We ran DFT-LDA on Ga₂CuPS₂ in I4̄m2, No. 119 (+4.5% [001] uniaxial strain) and found that its volume is 18.8 Å³ per atom. When Fe6BSi2 in P-62m (+3% biaxial strain in the (0001) plane) is calculated with r2SCAN meta-GGA, the volume is 11.0 Å³ per atom. When Fr₂AsOF₅ in I4mm, No. 107 is calculated with r2SCAN meta-GGA, the volume is 21.8 Å³ per atom. We ran PET-MAD-S 1.6 (machine-learned potential) on Hg₃SeTe₂ in I4̄m2, No. 119 and found that its volume is 33.6 Å³ per atom. We ran DFT (PBEsol) on Al₃Ru₇ in C2/m, No. 12 and found that its volume is 13.4 Å³ per atom. We ran r2SCAN+rVV10 on Y₃As₂ in R3̄m, No. 166 and found that its volume is 27.7 Å³ per atom. When ordered NbPdGe₀.₅Si₀.₅ in Pmc2₁, No. 26 is calculated with r2SCAN meta-GGA, the volume is 15.5 Å³ per atom. We ran DFT (PBEsol) on Ni2Cu4SnSb7 in Pm and found that its volume is 19.8 Å³ per atom. We ran r2SCAN meta-GGA on HgCd4S5 in I-4 and found that its volume is 25.6 Å³ per atom. When ordered PbMg₃Se₂Te₁.₅S₀.₅ in Fmm2, No. 42 ((001) biaxial strain, ε = -2%) is calculated with CHGNet 0.3.0 (machine-learned potential), the volume is 31.5 Å³ per atom. When Cu₅La in F4̄3m, No. 216 is calculated with HSE06 hybrid DFT, the volume is 15.8 Å³ per atom. When Sc₆O₆SeS₂ in P3̄1m, No. 162 is calculated with MACE-MPA-0 (machine-learned potential), the volume is 14.1 Å³ per atom. We ran r2SCAN meta-GGA on Al₃Fe₄Mn in P4/mmm, No. 123 (+2% [001] uniaxial strain) (remark: doubtful: it relaxed to a cell whose proportions differ from the given one's by over 8%) and found that its volume is 12.9 Å³ per atom. When ordered Mg₀.₅Zn₀.₅Te₀.₂₅S₀.₇₅ in Cm, No. 8 is calculated with MACE-MPA-0 (machine-learned potential), the volume is 23.9 Å³ per atom. When UCuAs2 in P4/nmm is calculated with r2SCAN meta-GGA, the volume is 19.0 Å³ per atom. When Rh3Ru5 in P2/m (at 2 GPa) is calculated with r2SCAN meta-GGA, the volume is 13.6 Å³ per atom.